Simulation summary

formula & system & theory & QTAIM charge of the Br atom with the defect in the +2 charge state [e] & QTAIM charge of the Br atom with the defect in the +1 charge state [e] & QTAIM charge of the Br atom with the defect in the 0 charge state [e] \\
\hline
gallium(III) phosphide & bromine substitutional on phosphorus & r2SCAN & -0.55 & -0.57 & -0.57 \\